{"compound": "WNi3", "space_group": "I4/mmm", "system": "(100) surface, 5.3 Å film", "method": "mBEEF", "workfunction [eV]": 4.84}